Simulation summary

With r2SCAN+U+rVV10, we obtain for Fe10OF19 (space group Amm2) a compression modulus of 117 GPa.
With r2SCAN+rVV10, we obtain for Y<sub>3</sub>N<sub>2</sub> (space group R-3m, no. 166) a compression modulus of 103 GPa.
With r2SCAN+U, we obtain for V<sub>2</sub>ScO<sub>6</sub> (space group Cm, no. 8) a compression modulus of 138 GPa.
With DFT (r2SCAN), we obtain for Al3 Er2 Pd1 (space group #194) a compression modulus of 100 GPa.
Calculations on CoTmSi (space group P4/nmm, no. 129) with DFT (r2SCAN) yield a compression modulus of 101 GPa.
Calculations on AlFe<sub>3</sub>Mn<sub>4</sub> (space group Pmmm, no. 47) with DFT (r2SCAN) yield a compression modulus of 104 GPa.
Calculations on Ag5Al4 (space group Cmcm) with DFT (r2SCAN) yield a compression modulus of 105 GPa.
With r2SCAN+rVV10, we obtain for Mo<sub>3</sub>BaTe<sub>3</sub> (space group P6<sub>3</sub>/m, no. 176) a compression modulus of 56 GPa.